First-principles data

orthorhombic La4PtCu3 (Pmm2) | r2SCAN meta-GGA | hydrostatic bulk modulus 57.4 GPa
orthorhombic VIr2Al8 (Immm) | r2SCAN meta-GGA | reflectance (450 nm) 47 % | reflectance (550 nm) 45 % | reflectance (633 nm) 47 % | reflectance (650 nm) 48 %
hexagonal Zr6GaSb2 (P-62m), Sb-121 Mossbauer data | r2SCAN meta-GGA | isomer shift against InSb (Sb) 2.24 mm/s | quadrupole coupling (Sb) -1.45 mm/s | field gradient Vzz (Sb) 3.32 ×10²¹ V/m² | field gradient's asymmetry (Sb) 0.00
tetragonal Ag9Zn2In (P4/mmm) | r2SCAN meta-GGA | volume 17.1 Å³ per atom
tetragonal MnPa4O10 (I4/m) | r2SCAN meta-GGA | states at Fermi level with spin-orbit coupling 0.57 per eV per atom
tetragonal MgPd5Te (P4/mmm) | r2SCAN meta-GGA | electrons per atom (filled shells, Pd 4d) 9.4 | band centre from the Fermi level (filled shells, Pd 4d) -2.85 eV | electrons per atom (filled shells, Te 5s) 1.7 | band centre from the Fermi level (filled shells, Te 5s) -12.87 eV | electrons per atom (filled shells, Te 5p) 4.0 | band centre from the Fermi level (filled shells, Te 5p) -4.96 eV
tetragonal Zr3NbRh2 (P4/mmm) | r2SCAN meta-GGA | electrons per atom (filled shells, Zr 4d) 2.9 | band centre from the Fermi level (filled shells, Zr 4d) -2.35 eV | electrons per atom (filled shells, Nb 4d) 4.3 | band centre from the Fermi level (filled shells, Nb 4d) -1.49 eV | electrons per atom (filled shells, Rh 4d) 8.3 | band centre from the Fermi level (filled shells, Rh 4d) -3.13 eV
SrCaCu3 (Cmcm) | r2SCAN meta-GGA | plasma frequency 4.58 eV | rms Fermi velocity 6.46 ×10⁵ m/s | resistivity times mean free path 16.3 ×10⁻¹⁶ Ω m² | lowest plasma frequency 4.01 eV | highest plasma frequency 5.44 eV | resistivity times mean free path along best axis 11.3 ×10⁻¹⁶ Ω m²
hexagonal Zr5Sn3Se (P63/mcm) | r2SCAN meta-GGA | interband ε2 (3 eV) 15 | interband ε2 (5 eV) 10
Cs3LiNp3Se8 (R-3m) | r2SCAN+rVV10 | volume 33.7 Å³ per atom
monoclinic Zr3Ru2Si4 (C2/m) | r2SCAN meta-GGA | computed band gap 0.00 eV
orthorhombic Ta6W5Al (Immm) | r2SCAN meta-GGA | interband ε2 (3 eV) 18 | interband ε2 (5 eV) 18